Computed values

Within r²SCAN+rVV10 shifted to the HSE06 gap, C16H16F3NO4 (P-1, triclinic) is found to have a refractive index along a* (λ = 589 nm) of 1.57, a refractive index at 589 nm nearly normal to the ac plane of 1.76 and a refractive index n for 589 nm light polarised at 3° to the c axis of 1.85. PbTiO3 (P2/c) was studied in r2SCAN, where its formation energy relative to the convex hull equals 52 meV per atom, its cohesive energy per atom equals 5.70 eV/atom, its density equals 5.90 g/cm^3 and its formation energy with SOC equals -2.434 eV/atom. Experiment gives PbTiO3 (macedonite, P4mm) a formation enthalpy of -1198.7 kJ/mol (298.15 K). Experiment gives PbTiO3 (tetragonal, P4mm) a density of 7.999 g/cm³ (single crystal). Within r²SCAN+rVV10, Mg(HSeO3)2·4H2O (C2/c, monoclinic) is found to have a H 1s electron count per atom (filled states) of 0.4, a VBM-referenced center of mass of the occupied H 1s partial DOS of -6.45 eV, a Se 4p electron count per atom (filled states) of 2.2, a VBM-referenced center of mass of the occupied Se 4p partial DOS of -4.32 eV, an O 2p electron count per atom (filled states) of 5.0 and a VBM-referenced center of mass of the occupied O 2p partial DOS of -2.72 eV. Within r2SCAN, NaCeAgS3 (P21/m, monoclinic) is found to have a calculated band gap of 0.8 eV. NaSm2CuS4 (Cmcm) was studied in r2SCAN, where its effective mass of electrons along the crystallographic a axis equals 0.31 mₑ, its effective mass of electrons along the crystallographic b axis equals 0.94 mₑ and its electron mass parallel to the c-axis equals 4.0 mₑ. Within r2SCAN, Sc4Sb2AsTe (P2/m) is found to have a 5p-projected local density of states at the Fermi level per eV per tellurium atom of 0.051. Within r2SCAN, SrFeAgP (P4/nmm, tetragonal) is found to have a d ln M/d ln V of 0.81 and a B of 56.3 GPa. Within r²SCAN+rVV10, K2Na2P2S6 (C2/m) is found to have a b-axis hole mass mh,b of 0.94 mₑ, a hole effective mass at 3 degrees from the crystallographic a direction of 3.2 mₑ and a hole effective mass at 3° from the normal to the ab plane of 11 mₑ.